4H-SiC (P63mc), Au on Si's site, 4H polytype, charge -1, spin 1, on the hexagonal site of Si, about Cs symmetry, nucleus: C with 3 Si at 1.83 to 1.84 Å and 1 Au at 2.14 Å, 2.14 Å from the atom with the most spin, mean of 2 alike by HSE06 (remark: the ground state is unsure) => principal ¹³C hyperfine coupling constant of smallest magnitude 4.26 MHz, intermediate-magnitude principal value of the ¹³C hyperfine tensor 7.33 MHz, largest-magnitude principal value of the ¹³C hyperfine tensor 50.9 MHz, core-polarization correction to the ¹³C Fermi-contact hyperfine coupling -18.9 MHz